Computed values

amorphous In-Ga-Zn-O (In:Ga:Zn = 4:2:3), O atom (bonded to 2 In, 1 Ga and 1 Zn at 1.87 to 2.22 Å), no defects, quench #3 by LAK on r²SCAN geometries (remark: such values missed their lab check; a learned potential made the glass) → C_Q (e²qQ/h) of ¹⁷O 2.75 MHz
W(110) (clean surface), pyridine adsorbed, 1.13 nm² supercell by r²SCAN+rVV10 → shift in the slab cell's dipole moment caused by adsorption (positive end towards vacuum counted as positive) 0.43 e Å, ΔΦ -0.70 eV, vibrational zero-point term in the adsorption energy -0.09 eV, ΔS_ads (harmonic, 250 °C, 1 bar) -197 J/(mol K)
otherwise hydrogen-covered silicon (001)-(2×1) surface, reaction B2H6(g) → BH3* + BH3(g) (dissociative adsorption; one BH3 stays on the Si atom) at the two atoms of one dimer (bare Si and bare Ge), 2.36 nm² surface cell by r²SCAN+rVV10 → length of the newly formed B-Si bond in the product 2.12 Å
RuAl (Pm-3m), interstitial Al by DFT-r2SCAN (remark: this method missed its lab check on diffusion in compounds; its lowest form is Al on Ru's site plus Ru interstitial; a lower path may exist; uses lower magnetic states in which it wasn't relaxed) → migration energy barrier 0.54 eV, activation enthalpy of diffusion, ΔH_f + ΔH_m, at stoichiometry and 300 °C 5.73 eV, saddle-point energy relative to the unreconstructed defect 0.21 eV
reaction Ti(N(CH3)2)2Cl2* → Ti(CH3NCH2)(N(CH3)2)Cl2* + H* on Al-terminated Al3Ti(110) by rev-vdW-DF2 (remark: this method missed its lab check) → intrinsic activation energy of the surface step, from the adsorbed reactant 1.61 eV, energy of the activated complex relative to the reactant in the gas phase -0.57 eV
gas-phase protolysis Rh(CH2CHCH2)3 + HN(CH3)2 → Rh(CH2CHCH2)2(N(CH3)2) + CH3CHCH2 by transition-state theory with Eckart tunneling on PW6B95-D3(BJ)//ωB97X-D3(BJ) (remark: the same calculation in ωB97M-V missed its lab check on rates) → base-10 logarithm of the limiting high-pressure rate constant k_∞ in cm³ molecule⁻¹ s⁻¹ at 100 °C -26.8, base-10 logarithm of the limiting high-pressure rate constant k_∞ in cm³ molecule⁻¹ s⁻¹ at 200 °C -24.5, base-10 logarithm of the limiting high-pressure rate constant k_∞ in cm³ molecule⁻¹ s⁻¹ at 300 °C -22.9, base-10 logarithm of the limiting high-pressure rate constant k_∞ in cm³ molecule⁻¹ s⁻¹ at 400 °C -21.7
aqueous cleavage of the Ti-N bond of Ti(NH2)3-NHTi(NH2)3 (a cluster model of a nitrogen-rich nitride of Ti) by HF with H3O⁺, via initial addition of the incoming ligand to the metal, 1 M etchant as a preformed complex, 3 added explicit waters by PBE0-D3(BJ)/SMD//B3LYP-D4 (remark: this method missed its lab check; includes the metal's uptake of water; the metal may hold too few waters; forms with a further bridge, which can be much lower, were left out) → Gibbs free energy of association of the separated reactants into the reactant complex at 25 °C -506.6 kJ mol⁻¹, G(TS1) − G(separated reactants) for Ti–F formation at 25 °C -479.1 kJ mol⁻¹, Gibbs energy change at 25 °C from the separated reactants to the first intermediate (bond uncleaved, metal bearing a new group other than water) -547.8 kJ mol⁻¹, free energy at 25 °C of the second activated complex (2 hydrogen transfers) relative to the sum of the individual reactant free energies -441.7 kJ mol⁻¹, G(INT2) − G(separated reactants) at 25 °C (bond intact, new non-aqua ligand on the metal) -482.0 kJ mol⁻¹, Gibbs free energy of the product complex relative to the separated reactants at 25 °C -582.3 kJ mol⁻¹
CoAl (#221), isolated 1.87 nm thick (111) slab, conduction along [10-1] at 300 K, 23 layers of atoms, each face ending in aluminum by DFT-PBEsol (remark: not checked against measurements) → width-normalized ballistic conductance 10.9 G₀/nm, area-specific ballistic conductance G_bal/A 0.449 ×10¹⁵ S/m², ballistic conductance per unit area relative to bulk 1.03, relative conductivity σ/σ_bulk (constant-τ approximation, same τ for both) 0.800
Ta2N (#164), randomly distributed substitutional Al on Ta sites, 9% of Ta sites, equivalent to 6.1 per 100 total lattice sites by DFT-PBEsol → smallest nearest-neighbour separation between aluminum atoms 2.73 Å, smallest separation between any aluminum atom and its nearest nitrogen neighbour 2.09 Å, smallest separation between any aluminum atom and its nearest tantalum neighbour 2.79 Å, smallest nearest-neighbour separation between nitrogen atoms 2.82 Å, smallest separation between any nitrogen atom and its nearest tantalum neighbour 2.12 Å, smallest nearest-neighbour separation between tantalum atoms 2.87 Å
O atom elimination from PbOCl2 upon gas-phase electron capture to leave the PbCl2⁻ anion by CCSD(T)//ωB97X-D3(BJ) (remark: not checked against measurements) → E_th (thermochemical, 0 K) -0.76 eV
a-HfO2 surface, OH coverage 6.7 nm⁻², reaction O-H* + ZrCl4 → O-ZrCl3* + HCl (first ligand exchange), 1.19 nm² surface cell by r²SCAN+rVV10 (remark: one patch of a glass that a learned potential made; the saddle may be that of another motion) → d(H–Cl) at the TS (bond formed) 1.30 Å, d(Zr–O) at the TS (bond formed) 1.90 Å, R(O-H) in the transition-state geometry, bond broken 2.33 Å, R(Zr-Cl) in the transition-state geometry, bond broken 3.98 Å, lower-bound estimate of the transition structure's imaginary frequency 219 1/cm
amorphous InGaZnO4 with a low mass density of 5.53 g cm⁻³, Zn atom (bonded to 4 O; 2.48 Å from the defect) at interstitial H (charge -1; as a hydroxyl; nearest metals Zn at 2.5 Å, Zn at 2.5 Å, Zn at 2.7 Å, Zn at 3.2 Å and Zn at 3.6 Å) by LAK on r²SCAN geometries (remark: such values missed their lab check; a learned potential made the glass; it may ionize in a larger cell; metals trap two of the electrons, and in HSE06 such forms are almost never as stable as charge +1; includes a lasting rearrangement of the glass) → ⁶⁷Zn quadrupole coupling C_Q (eQV_zz/h) 10.4 MHz